compound, symmetry, case, theory, remark, result
TaIr2Ga, #139, -, GGA-PBEsol, -, ΔE_f -0.58 eV per atom
NaZnSb, #216, -, BEEF-vdW, -, calculated bandgap energy 0.00 eV
ScGaIn2S6, Pm, -, DFT-LDA, -, calculated bandgap energy 1.38 eV
In2PSb, Cm, -, r2SCAN meta-GGA, without LO-TO splitting, maximum zone-center phonon frequency (no LO-TO splitting) 311 cm⁻¹
MgCd3S3Se, Cm, -, PET-OMAD-S (machine-learned potential), -, bulk elastic modulus 57 GPa
Cu2MnSiSe4, I-42m, +0.8% biaxial strain in the (001) plane, GGA-PBEsol, -, frequency of the lowest Γ-point optical mode (negative values denote imaginary frequencies) 50.15 cm⁻¹
SrAu2Al3, #191, -, r2SCAN meta-GGA, -, volumetric mass density 7.802 g/cc; mean nearest-neighbor separation 2.794 angstrom; cell parameter a 5.684 angstrom; c-axis length 4.278 angstrom; mean Au-site bond distance (CN = 6) 2.696 angstrom
ordered Hf0.75Zr0.25GeSb, #107, -, HISS, -, density of states N(E) averaged over approximately E_F ± 0.4 eV 0.262 states/eV per atom